DFT-LDA predicts that KNbSe₃ (potassium niobium selenide) (space group R3m, no. 160) has a formation energy per atom of -0.85 eV atom⁻¹.

revPBE predicts that TlBr (thallium bromide) (space group F4̄3m, no. 216) (constrained to the TlCl lattice) has a direction-averaged hole mass mh (harmonic mean) of 1.267 m_0. As measured, unstrained TlBr (cubic, Pm-3m) has a hole mass of 0.7 m_e (polaron).

PET-OMat-S (machine-learned potential) predicts that Hg5S3SeTe (space group R3m) has a formation energy per atom of -0.12 eV atom⁻¹.

DFT (PBEsol) gives ordered InCl₀.₇₅Br₀.₂₅ (space group P4/mmm, no. 123) (at 3 GPa) a unit-cell parameter a of 3.675 Å, a c lattice constant of 14.58 Å, a mass density of 5.444 g/cm³, a mean distance to the closest neighbouring atom of 3.161 Å, a shortest In–X distance (X in the first shell) of 3.147 Å and a maximum first-shell bond length around indium of 3.900 Å.

DFT (PBE) gives a nanosheet of TaRhSe₄ (tantalum rhodium selenide) an EA of 4.93 eV.

PET-OMat-S (machine-learned potential) gives Ba2InTaO6 (space group P4/mmm) a C44 of 72.22 GPa.

DFT (PBE) gives a nanosheet of SnCuO₂ (tin copper oxide) (remark: doubtful) an E_vac − EF of 5.12 eV.

r2SCAN+rVV10 gives WGe₂ (tungsten germanide) (space group I4/mmm, no. 139) a near-Fermi-level density of states (DOS, window half-width ≈ 0.2 eV) of 0.202 states/eV per atom and an average electron speed at the Fermi level of 4.743 10⁵ m/s.

r2SCAN meta-GGA predicts that ReSTe (space group P-6m2) has a near-Fermi-level density of states (DOS, window half-width ≈ 0.2 eV) of 0.833 states/eV per atom.

DFT (PBE) gives HfSnO4 (space group P-4m2) (remark: doubtful) a lowest ω_opt(Γ) (< 0 if imaginary) of 19.20 cm⁻¹.

r2SCAN meta-GGA predicts that intermetallic Re₂AgGa (space group P4/mmm, no. 123) has a cell volume per atom of 14.9 Å3/atom.

DFT (PBEsol) gives ordered W₀.₅Mo₀.₅Si₂ (space group C2/m, no. 12) (uniaxial [001] strain of +3%) a cell volume per atom of 13.6 Å3/atom.

MACE-MPA-0 (machine-learned potential) predicts that intermetallic MnFePt₆ (space group P4/mmm, no. 123) has a cell volume per atom of 15.1 Å3/atom.

LDA+U predicts that TlAgNiF₄ (thallium silver nickel fluoride) (space group I4mm, no. 107) has an electron effective mass m* of 0.68 m_0.

r2SCAN meta-GGA gives TaWN₂ (tantalum tungsten nitride) (space group Imm2, no. 44) a unit-cell parameter a of 2.914 Å, a lattice parameter b of 5.753 Å, a c lattice constant of 5.020 Å, a mass density of 15.50 g/cm³ and a mean distance to the closest neighbouring atom of 2.198 Å.

DFT (PBE) gives TaSSe (space group P3̄m1, no. 164) (ordering with P3̄m1 symmetry, 10% of pairs unlike) (remark: doubtful: it includes the strain energy of another functional's geometry) an energy relative to the P63mc ordering of 0.257 meV atom⁻¹.